First-principles data

Compound & Symmetry & Method & Result \\
\hline
Au2UTe6 & I4/mmm & r²SCAN+rVV10 & density 9.42 g/cm³; energy above competing phases 135 meV/atom; cohesive energy 3.45 eV/atom; states at Fermi level 0.54 per eV per atom \\
Nb$_{9}$VO$_{25}$ & P$\bar{1}$ & r²SCAN+rVV10 & net moment 0.00 μB/atom \\
CuSnP & Pnma & r²SCAN+rVV10 & energy of formation -0.02 eV/atom \\
Be$_{4}$NiO$_{5}$ & Pmn2$_{1}$ & DFT-r2SCAN & largest atomic moment 1.58 μB; magnetisation 0.00 T; lead of parallel spins over the best other order -134 meV per magnetic atom \\
Zn3MnFe8S16 & P-421c & DFT-r2SCAN & shear modulus 21 GPa; Young's modulus 54 GPa \\
Ti$_{2}$NiGe$_{2}$ & Pm & DFT-r2SCAN & density 6.46 g/cm³; energy above competing phases 81 meV/atom; cohesive energy 4.99 eV/atom; states at Fermi level 0.25 per eV per atom \\
AlSi3C3N & P3m1 & DFT-HSE06 & theoretical band gap 3.15 eV \\
GeSiN$_{2}$S & C2 & r²SCAN+rVV10 & volume 14.6 Å³/atom \\